Simulation summary

| crystal | case | method | remark | result |
|---|---|---|---|---|
| amorphous InGaZnO4 (cooled at 270 K/ps) | O atom (bonded to 1 In and 2 Ga; 2.57 Å from the defect) at an O vacancy holding one H (charge +1; as H on metal; the missing O was bonded to 2 In and 1 Ga; nearest metals Ga at 1.9 Å, In at 2.3 Å, In at 2.6 Å, Zn at 2.8 Å and In at 3.1 Å) | LAK on r²SCAN geometries | such values missed their lab check; a learned potential made the glass | NQCC C_Q for ¹⁷O 5.02 MHz |
| OH-terminated amorphous SiO₂ (4.1 OH/nm²) | reaction O-H* + Si(OMe)4 → O-Si(OMe)3* + MeOH (first ligand exchange), 1.45 nm² cell | r²SCAN+rVV10 | one patch of a glass that a learned potential made | Bader net atomic charge on the reacting Si atom, transition state 3.32 e |
| Ru(0001)-p(2×2)-O (θ = 1/4, hcp sites) | C atom (in C2H5Zn; bonded to 3 H and C) of the adsorbed product of the step ZnEt2 → ZnEt* + Et*, coverage 0.99 per nm² | r²SCAN ΔSCF on r²SCAN+rVV10 geometries | not checked against measurements; the product may have lower forms; the hole is probably overscreened in this small cell | ΔBE (C 1s, adsorbate-free surface WF added) vs. C bonded to 3 H and C in DEZn gas -0.90 eV; final-state (screening) part of the C 1s shift (relative to C bonded to 3 H and C in gaseous ZnEt2, after adding the adsorbate-free surface's work function) -1.59 eV |
| amorphous HfO2 with 6.7 OH per nm² | reaction [C5H9O2]* + HfCp(NMe2)3 → NMe2* + [C5H9O2]Hf(C5H5)(NMe2)2* (HfCp(NMe2)3 = (cyclopentadienyl)tris(dimethylamido)hafnium) at a full inhibitor layer of pivalic acid (bound by tBuCOOH + OH* → C5H9O2* + H2O; 3.3 per nm²), 1.19 nm² cell, gas at 10 Pa | transition-state theory on rev-vdW-DF2//r²SCAN+rVV10 | not checked against measurements; from a constrained structure, not a true saddle; one patch of a glass that a learned potential made; with estimated vibrations | lg(k/s⁻¹) for the reaction starting from the adsorbed state, 250 °C -21.6 |
| Σ3 [11̄0] (221̄)/(001) asymmetric tilt boundary in fcc copper | - | LAK + Landauer transport | the same calculation in r2SCAN missed its lab check | area-specific resistance 0.128 fΩ m²; electron reflection coefficient R (mean), (221̄) side incidence 13.9 %; electron reflection coefficient R (mean), (001) side incidence 11.2 %; Landauer conductance per unit area 0.9803 ×10¹⁵ S/m² |